Computed values

[TiO(C$_3$H$_3$O$_4$)(H$_2$O)$_3$]+ in water, distorted octahedral, singlet, ligand bound by 2 carboxyl O, protonated at carboxyl O; ligand, in any protonation state: malonate | ωB97M-V/SMD//B3LYP-D4 with no outer waters | lowest Wiberg bond index (WBI) among the Ti–carboxyl O bonds 0.16 | largest Wiberg bond index between Ti and a carboxyl O of the ligand 0.58 | Ti–oxo bond order (Wiberg) 2.04 | Ti–O$_w$ Wiberg bond index (min) 0.35 | maximum titanium–water bond order (Wiberg) 0.38